DFT results

aqueous OH⁻ attack breaking the Si-O bond of Si(OSiH3)2(OH)-OH (SiO2 cluster model), 3 further explicit waters, etchant at 1 mol/L, associative path by r²SCAN-D4/SMD//B3LYP-D4 (remark: this method missed its lab check; the change with temperature is unreliable) → log10 k (Eyring, per bond, k in s⁻¹, 80 °C, 1 M etchant) 4.1
bare (110)-oriented Mo, band of the Ti-Cl stretch of Cl bonded to Mo and Ti (one mode per cell) at the reacting site before the step TiCl3* → TiCl2* + Cl* (earlier: TiCl4 dissociates at its bond to Cl), 1.1 nm² cell by rev-vdW-DF2 (remark: such values missed their lab check in r2SCAN+rVV10) → harmonic vibrational wavenumber ν̃ 350 cm-1